r²SCAN+U+rVV10 run on KCoMnCl₆ [P1] finished: Curie–Weiss temperature = 12 K